Simulation summary

Formula; Space group; System; Method; Remark; Surface energy per unit area [J m⁻²]
corundum-type vanadium(III) oxide; R-3c, No. 167; (11-20) facet, 7.2-Å-thick slab; DFT-HSE06; doubtful: it includes the strain energy of another functional's geometry; 1.57
Ir₄CuGa₃; I4/mmm, No. 139; (1 0 0) facet, 8.5-Å-thick slab; PET-OMat-S (machine-learned potential); -; 1.59
LaFe2PN; Cmcm; (100) surface, 5.6 Å film; DFT-PBEsol; -; 1.99
TiNb₂C; P6₃/mmc, No. 194; (10-10) facet, 10.6-Å-thick slab; HISS; doubtful: it includes the strain energy of another functional's geometry; 2.81
high-pressure uranium(VI) oxide; -; (1 0 0) facet, 10.4-Å-thick slab; HISS; doubtful: it includes the strain energy of another functional's geometry; 0.64
Ag₉Cu; Pmmm, No. 47; (1 1 0) facet, 9.3-Å-thick slab; r2SCAN+D3(BJ)-ATM; doubtful: it includes the strain energy of another functional's geometry; 1.18
CuSn₂; Fm-3m, No. 225; (1 1 1) facet, 18.5-Å-thick slab; r2SCAN+SOC; -; 0.49
PtSbSe; Pmn2₁, No. 31; (0 1 0) facet, 10.3-Å-thick slab; r2SCAN+SOC; doubtful: it includes the strain energy of another functional's geometry; 1.29
Nb₄WGe₃; I4/mcm, No. 140; (1 0 0) facet, 10.0-Å-thick slab; r2SCAN+SOC; doubtful: it includes the strain energy of another functional's geometry; 2.47
SrCd₂; Imma, No. 74; (1 1 0) facet, 8.5-Å-thick slab; MACE-MPA-0 (machine-learned potential); -; 0.59
tantalum monoxide (TaO); Pm-3m, No. 221; (1 1 0) facet, 9.9-Å-thick slab; SevenNet-l3i5 (machine-learned potential); -; 2.53
Ba₃Zn₄Ge₂; C2/m, No. 12; (0 1 0) facet, 6.6-Å-thick slab; DFT-r2SCAN; -; 0.75